Calculated properties

DFT (r2SCAN) run on O3-NaScO2 (space group R-3m) finished: formation enthalpy = -3.11 eV atom⁻¹